Calculated properties

HSE06 gives In$_8$Sr (100) (#139) (19.6 Å thick film) (remark: doubtful: the cells may differ in a second way, such as a distortion that only some of them made, so their differences needn't come from the stated change) a density of states N(E) averaged over approximately E$_F$ ± 0.2 eV of 0.430 states/eV per atom.
r²SCAN+D4 gives an iodine-for-bromine substitution in AgLuFr$_2$Br$_6$ (#139) (1 out of 18) an energy of substitution of 0.64 eV.
PBEsol gives AgCuSc$_2$Sr$_2$Te$_6$ (#38) a SrScCuTe$_3$–SrScAgTe$_3$ mixing energy (Cmcm endmembers as reference) of 0.424 meV atom⁻¹.
PBEsol predicts that Al substituting for Hg in MgCd2HgTe4 (I-42m) (1 in 4) (remark: doubtful) has an energy of substitution of 0.22 eV.